Computed values

DFT (LDA) gives Pb2TeSe [P4/mmm] a PbTe–PbSe mixing energy (Fm3̄m endmembers as reference) of 34.94 meV per atom.